Task: estimate the DFT (PBEsol) result for GeSiO4 (Cmmm) (+2.4% biaxial strain in the (001) plane).
Answer: lowest optical phonon at the zone centre (negative if imaginary) 187.7 cm⁻¹ and mean electronic relative permittivity 3.947

Task: estimate the DFT (PBEsol) result for Ga₂AlP₂As (P3m1) (under an applied pressure of 4 GPa).
Answer: lowest optical phonon at the zone centre (negative if imaginary) 61.34 cm⁻¹